ωB97X-D3(BJ) predicts that the pre-reaction complex of the gas-phase reaction HN(CH₃)₂ + Si(OCH₃)(OSiH₃)₃ → Si(OH)(OSiH₃)₃ + N(CH₃)₃ (singlet; second reactant: a molecular model of a methoxy group; surface modeled: silica) has a H-N distance (bond that the reaction breaks) of 1.01 Å, a H-N Mayer bond order (bond that the reaction breaks) of 0.95, a C-O distance (bond that the reaction breaks) of 1.42 Å, a C-O Mayer bond order (bond that the reaction breaks) of 0.87, a H-O distance (bond that the reaction forms) of 2.50 Å and a H-O Mayer bond order (bond that the reaction forms) of 0.00.
r2SCAN+rVV10 gives a shorted thin-film capacitor of wurtzite-structured GaN(0001) with N-terminated ZrN(111) as top and bottom electrodes (abrupt monodomain MFM stack, film of 8 cation layers, rs-ZrN strained to its lattice, layers numbered from tail to head of P) (remark: not checked against measurements) an out-of-plane polar cation-anion offset in cation plane 7 of 0.65 Å and an out-of-plane polar cation-anion offset in cation plane 8 of 0.65 Å.
rev-vdW-DF2//r2SCAN+rVV10 gives RuO4 adsorbed on a full inhibitor layer of 2,2,6,6-tetramethyl-3,5-heptanedione (enol) (bound by Hthd + NH2* → C11H19O2* + NH3; 1.7 per nm²) on amorphous Si3N4 with 4.3 NH2 and 4.3 NH per nm² (1.16 nm² cell) (remark: not checked against measurements; its electronic state is in doubt; one patch of a glass that a learned potential made; the slab has a lower form) a molecular adsorption energy (negative if bound) of -0.50 eV.
r2SCAN+rVV10 predicts that a vacuum-separated HfO₂ (1̄11) slab containing 2 cation layers and constructed from the monoclinic structure (space group P21/c) (surface loading of 4 H₂O for every 44 Å² of each face) (remark: not checked against measurements) has a change from the bulk in the spacing between cation layers 1 and 2 (counted from the surface, mean of both faces) of -0.3 %.
DD-PBE0 + transition-state theory with r2SCAN prefactors predicts that H interstitial in amorphous In-Zn-O (In:Zn = 1:2) (156-atom model no. 1) (remark: a learned potential made the glass; the activation energy is too high, to judge by measurements) has a log10 of the defect's diffusivity in cm²/s (charge +1, at 100 °C) of -16.4, a log10 of the defect's diffusivity in cm²/s (charge +1, at 200 °C) of -13.3, a log10 of the defect's diffusivity in cm²/s (charge +1, at 300 °C) of -11.2 and a log10 of the defect's diffusivity in cm²/s (charge +1, at 400 °C) of -9.7.
ωB97M-V/SMD//B3LYP-D4 predicts that the first transition state in the aqueous cleavage of the Si-Si bond of Si(SiH3)2(OH)-SiH3 (a cluster model of silicon) by water (helped by F⁻) (3 further explicit waters, etchant at 1 mol/L, direct path with no adduct; at this point: Si-O forms, Si-Si breaks and H transfer) has a Si-Si Wiberg bond order (bond to the leaving group) of 0.07, an intrinsic atomic orbital charge on the central Si of 1.01 e, an intrinsic atomic orbital charge on the leaving Si of -0.28 e and a Si-O Wiberg bond order (forming bond) of 0.73.
RPBE predicts that Si substituting for Mo at the Σ9 (114)[1-10] symmetric tilt grain boundary in bcc Mo (silicon at an areal density of one atom per 0.21 nm² of interface, tensile loading normal to the interface at 0 K, no transverse strain allowed, 36-site bicrystal with a minimum width of 4.5 Å and interfaces 14 Å apart) (remark: not checked against measurements; too small to tell from the scatter between runs) has a change in the ideal tensile strength from the clean boundary's of -4.5 %.
PBE0-D3(BJ) on r2SCAN+rVV10 geometries gives the reaction Si-O + NH3 → Si-NH2 + H-O of one molecule with one Si-O bond in Si₃₂C₁₆O₄₈H₃₂ model of organosilicate glass (SiCOH) in which one bridge in four is CH₂ (for the bond with the lowest-lying transition state identified) (remark: barely checked against measurements; the glass is a bond-switching model; probably about 0.2 eV too low, to judge by coupled cluster on molecules) an activation barrier (from the molecule's lowest state beside the bond) of 1.41 eV.
RPBE//rev-vdW-DF2 predicts that the reaction Ni(iPr-amd)* → Ni(CH3CH(CH3)NC(CH2)NCH(CH3)CH3)* + H* on Si-terminated NiSi2(111) (iPr-amd: N,N'-diisopropylacetamidinate) (remark: the barrier may be too low, as DFT didn't follow the whole path) has an activation barrier from the adsorbed reactant of 1.70 eV.
DD-RSH-CAM predicts that the point defect Sn_Te in 2H-MoTe₂ [P6₃/mmc, #194] has a distance from the Sn atom to its nearest neighbour, Mo (charge 0) of 2.73 Å, a displacement of the Sn atom from the lattice site (charge 0) of 0.28 Å, a distance from the Sn atom to its nearest neighbour, Mo (charge -1) of 2.75 Å and a displacement of the Sn atom from the lattice site (charge -1) of 0.05 Å.
ωB97M-V//ωB97X-D3(BJ) gives gaseous (CF3)2CO (name: hexafluoroacetone) a C 2p share of the extra electron's orbital in the relaxed anion of 47 %, a O 2p share of the extra electron's orbital in the relaxed anion of 37 %, a F 2p share of the extra electron's orbital in the relaxed anion of 9 %, a share of the extra electron's orbital in the relaxed anion that lies outside the free atoms' occupied shells of 5 % and a root-mean-square radius of the extra electron's orbital in the relaxed anion of 1.5 Å.
PBEsol gives wurtzite-type Al₀.₇₅Sc₀.₂₅N with magnesium substituted on 2.08% and hafnium on 2.08% of the cation sites (fully relaxed, single Al₃₄Sc₁₂HfMgN₄₈ SQS) (remark: not checked against measurements) a lattice constant a of 3.241 Å and a lattice constant c of 5.000 Å.